First-principles data

reaction of the HF<sub>2</sub>⁻ anion with TiF<sub>3</sub>–OTi(OH)<sub>3</sub> (model compound for TiO<sub>2</sub>) that cleaves the Ti–O linkage in water, 3 additional explicit H₂O, etchant at 1 mol L⁻¹, path starting with binding of the new group at the metal center | ωB97M-V/SMD//B3LYP-D4 (remark: this method missed its lab check; the metal has fewer neighbors than in many solids, so may react far more easily than its film; the metal may hold too few waters; ωB97M-V's barriers on metals are below measured ones; forms with a further bridge, which can be much lower, were left out) | ΔG‡ component at 25 °C from the electronic energy in vacuum -1.8 kJ mol⁻¹ | continuum solvation term of the activation Gibbs energy ΔG‡ at 25 °C 40.4 kJ mol⁻¹ | ΔZPE term of the free-energy barrier ΔG‡ at 25 °C 1.0 kJ mol⁻¹ | ΔH‡_thermal (25 °C, excl. ZPE) -3.3 kJ mol⁻¹ | −TΔS‡ at 25 °C 8.1 kJ mol⁻¹
the aqueous oxidation of the Ge-H bond of Ge(SiH3)3-H (a cluster model of SiGe) by H2O2, 3 further explicit waters, etchant at 1 mol/L, one-step oxidation | ωB97M-V/SMD//B3LYP-D4 (remark: this method missed its lab check; B3LYP-D4 and ωB97M-V disagree, so the saddle may be misplaced; probably too high, as this functional overestimates saddles with a long O-O bond; ωB97M-V's barriers for Ge and SiGe are far above those from measured etch rates) | ΔG‡ component at 25 °C from the electronic energy in vacuum 79.3 kJ mol⁻¹ | continuum solvation term of the activation Gibbs energy ΔG‡ at 25 °C 39.3 kJ mol⁻¹ | ΔZPE term of the free-energy barrier ΔG‡ at 25 °C -6.8 kJ mol⁻¹ | ΔH‡_thermal (25 °C, excl. ZPE) 1.8 kJ mol⁻¹ | −TΔS‡ at 25 °C 48.0 kJ mol⁻¹
the aqueous oxidation of the Si-B bond of SiH2(OH)-BH3⁻ (a cluster model of boron-doped silicon) by H2O2, 3 further explicit waters, etchant at 1 mol/L, one-step oxidation | ωB97M-V/SMD//B3LYP-D4 (remark: this method missed its lab check; B3LYP-D4 and ωB97M-V disagree, so the saddle may be misplaced; probably too high, as this functional overestimates saddles with a long O-O bond) | ΔG‡ component at 25 °C from the electronic energy in vacuum -22.9 kJ mol⁻¹ | continuum solvation term of the activation Gibbs energy ΔG‡ at 25 °C 111.3 kJ mol⁻¹ | ΔZPE term of the free-energy barrier ΔG‡ at 25 °C 4.5 kJ mol⁻¹ | ΔH‡_thermal (25 °C, excl. ZPE) -1.8 kJ mol⁻¹ | −TΔS‡ at 25 °C 52.6 kJ mol⁻¹
the aqueous cleavage of the Si-H bond of Si(OH)-H on an edge of a ten-atom cage cut from silicon and capped with H, as on a (100) face (a cluster model of silicon) by OH⁻, 3 further explicit waters, etchant at 1 mol/L, associative path | ωB97M-V/SMD//B3LYP-D4 (remark: this method missed its lab check) | ΔG‡ component at 25 °C from the electronic energy in vacuum 39.0 kJ mol⁻¹ | continuum solvation term of the activation Gibbs energy ΔG‡ at 25 °C 20.0 kJ mol⁻¹ | ΔZPE term of the free-energy barrier ΔG‡ at 25 °C -1.8 kJ mol⁻¹ | ΔH‡_thermal (25 °C, excl. ZPE) -4.0 kJ mol⁻¹ | −TΔS‡ at 25 °C 11.9 kJ mol⁻¹
the aqueous cleavage of the Si-O bond of Si(OSiH3)2(NH2)-OSiH3 (a cluster model of silicon oxynitride) by H3PO4, 3 further explicit waters, etchant at 1 mol/L, associative path | ωB97M-V/SMD//B3LYP-D4 (remark: this method missed its lab check; probably overstates the barrier, as another protonated group would leave first) | ΔG‡ component at 25 °C from the electronic energy in vacuum 46.3 kJ mol⁻¹ | continuum solvation term of the activation Gibbs energy ΔG‡ at 25 °C 9.1 kJ mol⁻¹ | ΔZPE term of the free-energy barrier ΔG‡ at 25 °C -1.9 kJ mol⁻¹ | ΔH‡_thermal (25 °C, excl. ZPE) -2.6 kJ mol⁻¹ | −TΔS‡ at 25 °C 3.6 kJ mol⁻¹
the aqueous cleavage of the P-O bond of PO(OH)2-OSi(OH)3 (a cluster model of phosphosilicate glass) by water, 3 further explicit waters, in pure water, associative path | ωB97M-V/SMD//B3LYP-D4 (remark: this method missed its lab check) | ΔG‡ component at 25 °C from the electronic energy in vacuum 177.5 kJ mol⁻¹ | continuum solvation term of the activation Gibbs energy ΔG‡ at 25 °C -42.1 kJ mol⁻¹ | ΔZPE term of the free-energy barrier ΔG‡ at 25 °C -0.9 kJ mol⁻¹ | ΔH‡_thermal (25 °C, excl. ZPE) -3.6 kJ mol⁻¹ | −TΔS‡ at 25 °C 7.0 kJ mol⁻¹
the aqueous cleavage of the Ge-Ge bond of Ge(GeH3)2F-GeH3 (a cluster model of germanium) by HF2⁻, 3 further explicit waters, etchant at 1 mol/L, associative path | ωB97M-V/SMD//B3LYP-D4 (remark: this method missed its lab check; ωB97M-V's barriers for Ge and SiGe are far above those from measured etch rates) | ΔG‡ component at 25 °C from the electronic energy in vacuum 20.1 kJ mol⁻¹ | continuum solvation term of the activation Gibbs energy ΔG‡ at 25 °C 45.8 kJ mol⁻¹ | ΔZPE term of the free-energy barrier ΔG‡ at 25 °C 3.7 kJ mol⁻¹ | ΔH‡_thermal (25 °C, excl. ZPE) 2.0 kJ mol⁻¹ | −TΔS‡ at 25 °C 52.0 kJ mol⁻¹
breaking of the Si-O bond in a cluster model of SiO<sub>2</sub>, SiF<sub>3</sub>-OSi(OSiH<sub>3</sub>)<sub>3</sub>, on reaction with HF in the aqueous phase, associative pathway, 3 additional explicit waters, etchant concentration 1 mol/L | ωB97M-V/SMD//B3LYP-D4 (remark: this method missed its lab check) | ΔG‡ component at 25 °C from the electronic energy in vacuum 68.2 kJ mol⁻¹ | continuum solvation term of the activation Gibbs energy ΔG‡ at 25 °C -37.3 kJ mol⁻¹ | ΔZPE term of the free-energy barrier ΔG‡ at 25 °C -2.5 kJ mol⁻¹ | ΔH‡_thermal (25 °C, excl. ZPE) -2.5 kJ mol⁻¹ | −TΔS‡ at 25 °C 6.0 kJ mol⁻¹
breaking of the Ge-Ge bond by HF in aqueous solution (SiGe modeled as the cluster GeH(GeH<sub>3</sub>)(SiH<sub>3</sub>)-GeH<sub>3</sub>), reactants plus 3 explicit H2O, etchant conc. 1 M, direct non-adduct route | ωB97M-V/SMD//B3LYP-D4 (remark: this method missed its lab check; ωB97M-V's barriers for Ge and SiGe are far above those from measured etch rates) | ΔG‡ component at 25 °C from the electronic energy in vacuum 156.0 kJ mol⁻¹ | continuum solvation term of the activation Gibbs energy ΔG‡ at 25 °C -33.4 kJ mol⁻¹ | ΔZPE term of the free-energy barrier ΔG‡ at 25 °C -6.8 kJ mol⁻¹ | ΔH‡_thermal (25 °C, excl. ZPE) 2.1 kJ mol⁻¹ | −TΔS‡ at 25 °C 47.3 kJ mol⁻¹
the aqueous cleavage of the Si-O bond of SiF3-OSi(OH)3 (a cluster model of SiO2) by NH3, 3 further explicit waters, etchant at 1 mol/L, associative path | ωB97M-V/SMD//B3LYP-D4 (remark: this method missed its lab check) | ΔG‡ component at 25 °C from the electronic energy in vacuum -9.0 kJ mol⁻¹ | continuum solvation term of the activation Gibbs energy ΔG‡ at 25 °C 100.1 kJ mol⁻¹ | ΔZPE term of the free-energy barrier ΔG‡ at 25 °C -12.6 kJ mol⁻¹ | ΔH‡_thermal (25 °C, excl. ZPE) 3.9 kJ mol⁻¹ | −TΔS‡ at 25 °C -9.6 kJ mol⁻¹
the aqueous cleavage of the Si-O bond of Si(OH)3-OSiH3 (a cluster model of SiO2) by HF, 3 further explicit waters, etchant at 1 mol/L, associative path | ωB97M-V/SMD//B3LYP-D4 (remark: this method missed its lab check) | ΔG‡ component at 25 °C from the electronic energy in vacuum 32.0 kJ mol⁻¹ | continuum solvation term of the activation Gibbs energy ΔG‡ at 25 °C -40.3 kJ mol⁻¹ | ΔZPE term of the free-energy barrier ΔG‡ at 25 °C 10.4 kJ mol⁻¹ | ΔH‡_thermal (25 °C, excl. ZPE) -3.1 kJ mol⁻¹ | −TΔS‡ at 25 °C 57.7 kJ mol⁻¹
aqueous-phase hydrolysis of the Si-O linkage by H<sub>3</sub>O⁺ in the SiF<sub>3</sub>-OSi(OH)<sub>3</sub> cluster representing SiO<sub>2</sub>, associative pathway, 3 additional explicit waters, etchant concentration 1 mol/L | ωB97M-V/SMD//B3LYP-D4 (remark: this method missed its lab check; probably too high, as the hydronium must stay beside the bond) | ΔG‡ component at 25 °C from the electronic energy in vacuum 37.8 kJ mol⁻¹ | continuum solvation term of the activation Gibbs energy ΔG‡ at 25 °C -44.7 kJ mol⁻¹ | ΔZPE term of the free-energy barrier ΔG‡ at 25 °C 8.5 kJ mol⁻¹ | ΔH‡_thermal (25 °C, excl. ZPE) -9.3 kJ mol⁻¹ | −TΔS‡ at 25 °C 75.4 kJ mol⁻¹
the aqueous cleavage of the Si-N bond of Si(NH2)2F-NHSiH3 (a cluster model of silicon nitride) by NH3, 3 further explicit waters, etchant at 1 mol/L, associative path | ωB97M-V/SMD//B3LYP-D4 (remark: this method missed its lab check; probably overstates the barrier, as another protonated group would leave first; ωB97M-V's Si-N barriers are far below those from measured etch rates) | ΔG‡ component at 25 °C from the electronic energy in vacuum 102.6 kJ mol⁻¹ | continuum solvation term of the activation Gibbs energy ΔG‡ at 25 °C -23.9 kJ mol⁻¹ | ΔZPE term of the free-energy barrier ΔG‡ at 25 °C 3.9 kJ mol⁻¹ | ΔH‡_thermal (25 °C, excl. ZPE) -5.9 kJ mol⁻¹ | −TΔS‡ at 25 °C 13.4 kJ mol⁻¹
breaking of the Si–N bond by two molecules of aqueous HF in a Si(NHSiH<sub>3</sub>)<sub>3</sub>-NH<sub>2</sub> cluster representing silicon nitride, associative mechanism, 3 additional explicit waters, preformed etchant complex at 1 mol/L | ωB97M-V/SMD//B3LYP-D4 (remark: this method missed its lab check; ωB97M-V's Si-N barriers are far below those from measured etch rates) | ΔG‡ component at 25 °C from the electronic energy in vacuum 8.6 kJ mol⁻¹ | continuum solvation term of the activation Gibbs energy ΔG‡ at 25 °C 1.0 kJ mol⁻¹ | ΔZPE term of the free-energy barrier ΔG‡ at 25 °C 8.0 kJ mol⁻¹ | ΔH‡_thermal (25 °C, excl. ZPE) -6.3 kJ mol⁻¹ | −TΔS‡ at 25 °C 14.4 kJ mol⁻¹
the aqueous cleavage of the Si-C bond of SiF3-CH(SiH3)2 (a cluster model of SiC or SiCO) by HF2⁻, 3 further explicit waters, etchant at 1 mol/L, associative path | ωB97M-V/SMD//B3LYP-D4 (remark: this method missed its lab check) | ΔG‡ component at 25 °C from the electronic energy in vacuum 183.9 kJ mol⁻¹ | continuum solvation term of the activation Gibbs energy ΔG‡ at 25 °C -81.7 kJ mol⁻¹ | ΔZPE term of the free-energy barrier ΔG‡ at 25 °C -6.8 kJ mol⁻¹ | ΔH‡_thermal (25 °C, excl. ZPE) -4.1 kJ mol⁻¹ | −TΔS‡ at 25 °C 11.7 kJ mol⁻¹
Si-N bond breaking by acid hydrolysis (H<sub>3</sub>O⁺ in water, Si3N4 cluster model Si(NH<sub>2</sub>)<sub>3</sub>-NHSiF<sub>3</sub>), associative pathway, 3 additional explicit waters, etchant concentration 1 mol/L | ωB97M-V/SMD//B3LYP-D4 (remark: this method missed its lab check; probably overstates the barrier, as another protonated group would leave first; ωB97M-V's Si-N barriers are far below those from measured etch rates) | ΔG‡ component at 25 °C from the electronic energy in vacuum 144.5 kJ mol⁻¹ | continuum solvation term of the activation Gibbs energy ΔG‡ at 25 °C -33.9 kJ mol⁻¹ | ΔZPE term of the free-energy barrier ΔG‡ at 25 °C -4.0 kJ mol⁻¹ | ΔH‡_thermal (25 °C, excl. ZPE) -3.5 kJ mol⁻¹ | −TΔS‡ at 25 °C 6.7 kJ mol⁻¹
aqueous cleavage of the Si-O bond of Si(OH)3-OAl(OH)3⁻ (a cluster model of a silicate of Al) by acid hydrolysis with H3O⁺, associative pathway, 3 additional explicit waters, etchant concentration 1 mol/L | ωB97M-V/SMD//B3LYP-D4 (remark: this method missed its lab check; the metal has fewer neighbors than in many solids, so may react far more easily than its film; the metal may hold too few waters; forms with a further bridge, which can be much lower, were left out) | ΔG‡ component at 25 °C from the electronic energy in vacuum 72.2 kJ mol⁻¹ | continuum solvation term of the activation Gibbs energy ΔG‡ at 25 °C 15.2 kJ mol⁻¹ | ΔZPE term of the free-energy barrier ΔG‡ at 25 °C -5.9 kJ mol⁻¹ | ΔH‡_thermal (25 °C, excl. ZPE) -4.0 kJ mol⁻¹ | −TΔS‡ at 25 °C 8.2 kJ mol⁻¹
Ge-H oxidation of Ge(GeH<sub>3</sub>)F<sub>2</sub>-H (Ge cluster model) by CH3COOOH(aq), extra explicit H2O: 3, etchant: 1 mol/L, mechanism: one-step oxidation | ωB97M-V/SMD//B3LYP-D4 (remark: this method missed its lab check; B3LYP-D4 and ωB97M-V disagree, so the saddle may be misplaced; probably too high, as this functional overestimates saddles with a long O-O bond; ωB97M-V's barriers for Ge and SiGe are far above those from measured etch rates) | ΔG‡ component at 25 °C from the electronic energy in vacuum 102.3 kJ mol⁻¹ | continuum solvation term of the activation Gibbs energy ΔG‡ at 25 °C -9.0 kJ mol⁻¹ | ΔZPE term of the free-energy barrier ΔG‡ at 25 °C -5.4 kJ mol⁻¹ | ΔH‡_thermal (25 °C, excl. ZPE) 2.7 kJ mol⁻¹ | −TΔS‡ at 25 °C 48.1 kJ mol⁻¹
the aqueous cleavage of the Si-C bond of Si(CH2SiH3)2(OH)-CH2SiH3 (a cluster model of SiC or SiCO) by water, 3 further explicit waters, in pure water, direct path with no adduct | ωB97M-V/SMD//B3LYP-D4 (remark: this method missed its lab check) | ΔG‡ component at 25 °C from the electronic energy in vacuum 179.1 kJ mol⁻¹ | continuum solvation term of the activation Gibbs energy ΔG‡ at 25 °C -33.8 kJ mol⁻¹ | ΔZPE term of the free-energy barrier ΔG‡ at 25 °C -5.0 kJ mol⁻¹ | ΔH‡_thermal (25 °C, excl. ZPE) 0.3 kJ mol⁻¹ | −TΔS‡ at 25 °C 42.6 kJ mol⁻¹
breaking of the Si-Ge bond in a cluster model of SiGe, Si(GeH<sub>3</sub>)(OH)<sub>2</sub>-GeH<sub>3</sub>, on reaction with HCl in the aqueous phase, microsolvated by 3 additional H2O, c(preassociated etchant) = 1 mol/L, direct path without an adduct | ωB97M-V/SMD//B3LYP-D4 (remark: this method missed its lab check; ωB97M-V's barriers for Ge and SiGe are far above those from measured etch rates) | ΔG‡ component at 25 °C from the electronic energy in vacuum -11.9 kJ mol⁻¹ | continuum solvation term of the activation Gibbs energy ΔG‡ at 25 °C 49.8 kJ mol⁻¹ | ΔZPE term of the free-energy barrier ΔG‡ at 25 °C 5.2 kJ mol⁻¹ | ΔH‡_thermal (25 °C, excl. ZPE) 1.5 kJ mol⁻¹ | −TΔS‡ at 25 °C 50.3 kJ mol⁻¹
aqueous-phase Si–F bond scission in Si(OH)F<sub>2</sub>-F by water (aided by HF), associative pathway, 3 additional explicit waters, etchant concentration 1 mol/L | ωB97M-V/SMD//B3LYP-D4 (remark: this method missed its lab check) | ΔG‡ component at 25 °C from the electronic energy in vacuum -1.1 kJ mol⁻¹ | continuum solvation term of the activation Gibbs energy ΔG‡ at 25 °C 86.4 kJ mol⁻¹ | ΔZPE term of the free-energy barrier ΔG‡ at 25 °C -15.9 kJ mol⁻¹ | ΔH‡_thermal (25 °C, excl. ZPE) -1.4 kJ mol⁻¹ | −TΔS‡ at 25 °C -0.5 kJ mol⁻¹
Si–N bond-breaking step in wet etching of silicon nitride by aqueous F⁻ (Si(NH<sub>2</sub>)-NH at one corner of a Si<sub>4</sub>(NH)<sub>6</sub> cage cluster, H at the others), associative pathway, 3 additional explicit waters, etchant concentration 1 mol/L | ωB97M-V/SMD//B3LYP-D4 (remark: this method missed its lab check; ωB97M-V's Si-N barriers are far below those from measured etch rates) | ΔG‡ component at 25 °C from the electronic energy in vacuum -74.3 kJ mol⁻¹ | continuum solvation term of the activation Gibbs energy ΔG‡ at 25 °C 49.6 kJ mol⁻¹ | ΔZPE term of the free-energy barrier ΔG‡ at 25 °C 16.9 kJ mol⁻¹ | ΔH‡_thermal (25 °C, excl. ZPE) -5.5 kJ mol⁻¹ | −TΔS‡ at 25 °C 68.7 kJ mol⁻¹
OH⁻-mediated Si–N bond breaking in the Si(NH<sub>2</sub>)(OH)<sub>2</sub>-NH<sub>2</sub> cluster model of silicon nitride in water, associative pathway, 3 additional explicit waters, etchant concentration 1 mol/L | ωB97M-V/SMD//B3LYP-D4 (remark: this method missed its lab check; ωB97M-V's Si-N barriers are far below those from measured etch rates) | ΔG‡ component at 25 °C from the electronic energy in vacuum -74.3 kJ mol⁻¹ | continuum solvation term of the activation Gibbs energy ΔG‡ at 25 °C 55.5 kJ mol⁻¹ | ΔZPE term of the free-energy barrier ΔG‡ at 25 °C 12.6 kJ mol⁻¹ | ΔH‡_thermal (25 °C, excl. ZPE) -2.8 kJ mol⁻¹ | −TΔS‡ at 25 °C 57.1 kJ mol⁻¹
the aqueous cleavage of the Ga-O bond of Ga(OH)F(H2O)-OGa(OH)2(H2O) (a cluster model of Ga2O3) by H3PO4, 3 further explicit waters, etchant at 1 mol/L, a path on which the metal first binds the new group | ωB97M-V/SMD//B3LYP-D4 (remark: this method missed its lab check; the metal has fewer neighbors than in many solids, so may react far more easily than its film; the metal may hold too few waters; ωB97M-V's barriers on metals are below measured ones; forms with a further bridge, which can be much lower, were left out) | ΔG‡ component at 25 °C from the electronic energy in vacuum 90.6 kJ mol⁻¹ | continuum solvation term of the activation Gibbs energy ΔG‡ at 25 °C -34.7 kJ mol⁻¹ | ΔZPE term of the free-energy barrier ΔG‡ at 25 °C -6.6 kJ mol⁻¹ | ΔH‡_thermal (25 °C, excl. ZPE) -2.0 kJ mol⁻¹ | −TΔS‡ at 25 °C 3.4 kJ mol⁻¹
breaking of the Si-O bond in a cluster model of SiO<sub>2</sub>, Si(OSiH<sub>3</sub>)(OH)<sub>2</sub>-OSiH<sub>3</sub>, on reaction with H<sub>3</sub>PO<sub>4</sub> in the aqueous phase, associative pathway, 3 additional explicit waters, etchant concentration 1 mol/L | ωB97M-V/SMD//B3LYP-D4 (remark: this method missed its lab check) | ΔG‡ component at 25 °C from the electronic energy in vacuum -67.2 kJ mol⁻¹ | continuum solvation term of the activation Gibbs energy ΔG‡ at 25 °C 60.1 kJ mol⁻¹ | ΔZPE term of the free-energy barrier ΔG‡ at 25 °C 9.0 kJ mol⁻¹ | ΔH‡_thermal (25 °C, excl. ZPE) -7.8 kJ mol⁻¹ | −TΔS‡ at 25 °C 75.2 kJ mol⁻¹
the aqueous cleavage of the Ti-O bond of Ti(OH)2F-OTi(OH)3 (a cluster model of TiO2) by HF with H3O⁺, 3 further explicit waters, etchant at 1 mol/L, its parts already together, a path on which the metal first binds the new group | ωB97M-V/SMD//B3LYP-D4 (remark: this method missed its lab check; the metal has fewer neighbors than in many solids, so may react far more easily than its film; the metal may hold too few waters; ωB97M-V's barriers on metals are below measured ones; forms with a further bridge, which can be much lower, were left out) | ΔG‡ component at 25 °C from the electronic energy in vacuum 39.6 kJ mol⁻¹ | continuum solvation term of the activation Gibbs energy ΔG‡ at 25 °C 26.6 kJ mol⁻¹ | ΔZPE term of the free-energy barrier ΔG‡ at 25 °C -6.0 kJ mol⁻¹ | ΔH‡_thermal (25 °C, excl. ZPE) -2.5 kJ mol⁻¹ | −TΔS‡ at 25 °C 4.5 kJ mol⁻¹
H<sub>3</sub>O⁺-mediated Si–C bond hydrolysis in Si(CH<sub>3</sub>)<sub>2</sub>(OH)–CH<sub>3</sub> (low-k SiCOH cluster model) in aqueous solution, 3 additional explicit water molecules, 1 M etchant, dissociative pathway | ωB97M-V/SMD//B3LYP-D4 (remark: this method missed its lab check; probably too high, as the hydronium must stay beside the bond) | ΔG‡ component at 25 °C from the electronic energy in vacuum 66.5 kJ mol⁻¹ | continuum solvation term of the activation Gibbs energy ΔG‡ at 25 °C 37.0 kJ mol⁻¹ | ΔZPE term of the free-energy barrier ΔG‡ at 25 °C 1.0 kJ mol⁻¹ | ΔH‡_thermal (25 °C, excl. ZPE) -2.5 kJ mol⁻¹ | −TΔS‡ at 25 °C 57.3 kJ mol⁻¹
the aqueous cleavage of the Ge-O bond of Ge(OH)3-OSiH3 (a cluster model of SiGe's oxide) by NH3, 3 further explicit waters, etchant at 1 mol/L, associative path | ωB97M-V/SMD//B3LYP-D4 (remark: this method missed its lab check) | ΔG‡ component at 25 °C from the electronic energy in vacuum -57.5 kJ mol⁻¹ | continuum solvation term of the activation Gibbs energy ΔG‡ at 25 °C 42.8 kJ mol⁻¹ | ΔZPE term of the free-energy barrier ΔG‡ at 25 °C 11.0 kJ mol⁻¹ | ΔH‡_thermal (25 °C, excl. ZPE) -9.9 kJ mol⁻¹ | −TΔS‡ at 25 °C 79.6 kJ mol⁻¹
the aqueous cleavage of the Al-Sb bond of Al(OH)2(H2O)-SbH2 (a cluster model of AlSb) by acid hydrolysis with H3O⁺, 3 further explicit waters, etchant at 1 mol/L, hydrolysis | ωB97M-V/SMD//B3LYP-D4 (remark: this method missed its lab check; the metal has fewer neighbors than in many solids, so may react far more easily than its film; the metal may hold too few waters; ωB97M-V's barriers on metals are below measured ones) | ΔG‡ component at 25 °C from the electronic energy in vacuum 156.8 kJ mol⁻¹ | continuum solvation term of the activation Gibbs energy ΔG‡ at 25 °C -125.4 kJ mol⁻¹ | ΔZPE term of the free-energy barrier ΔG‡ at 25 °C -0.9 kJ mol⁻¹ | ΔH‡_thermal (25 °C, excl. ZPE) -3.3 kJ mol⁻¹ | −TΔS‡ at 25 °C 7.6 kJ mol⁻¹
the aqueous cleavage of the In-N bond of InCl2(H2O)-NH2 (a cluster model of InN) by H3PO4, 3 further explicit waters, etchant at 1 mol/L, a path on which the metal first binds the new group | ωB97M-V/SMD//B3LYP-D4 (remark: this method missed its lab check; the metal has fewer neighbors than in many solids, so may react far more easily than its film; the metal may hold too few waters; ωB97M-V's barriers on metals are below measured ones) | ΔG‡ component at 25 °C from the electronic energy in vacuum 61.0 kJ mol⁻¹ | continuum solvation term of the activation Gibbs energy ΔG‡ at 25 °C 10.3 kJ mol⁻¹ | ΔZPE term of the free-energy barrier ΔG‡ at 25 °C -4.2 kJ mol⁻¹ | ΔH‡_thermal (25 °C, excl. ZPE) -1.7 kJ mol⁻¹ | −TΔS‡ at 25 °C 2.8 kJ mol⁻¹
aqueous cleavage of the Ge-H bond of GeH(GeH3)2-H (a cluster model of germanium) by water (helped by NH3), reactants plus 3 explicit H2O, etchant conc. 1 M, direct non-adduct route | ωB97M-V/SMD//B3LYP-D4 (remark: this method missed its lab check; ωB97M-V's barriers for Ge and SiGe are far above those from measured etch rates) | ΔG‡ component at 25 °C from the electronic energy in vacuum 100.9 kJ mol⁻¹ | continuum solvation term of the activation Gibbs energy ΔG‡ at 25 °C 6.5 kJ mol⁻¹ | ΔZPE term of the free-energy barrier ΔG‡ at 25 °C -9.1 kJ mol⁻¹ | ΔH‡_thermal (25 °C, excl. ZPE) 2.3 kJ mol⁻¹ | −TΔS‡ at 25 °C 48.4 kJ mol⁻¹
F⁻-promoted hydrolytic cleavage of the Si–N bond of Si(NH<sub>2</sub>)<sub>2</sub>F-NHSiH<sub>3</sub> (a cluster representing silicon nitride) in water, associative pathway, 3 additional explicit waters, etchant concentration 1 mol/L | ωB97M-V/SMD//B3LYP-D4 (remark: this method missed its lab check; probably overstates the barrier, as another protonated group would leave first; ωB97M-V's Si-N barriers are far below those from measured etch rates) | ΔG‡ component at 25 °C from the electronic energy in vacuum 94.9 kJ mol⁻¹ | continuum solvation term of the activation Gibbs energy ΔG‡ at 25 °C -15.3 kJ mol⁻¹ | ΔZPE term of the free-energy barrier ΔG‡ at 25 °C -10.6 kJ mol⁻¹ | ΔH‡_thermal (25 °C, excl. ZPE) -2.0 kJ mol⁻¹ | −TΔS‡ at 25 °C 2.3 kJ mol⁻¹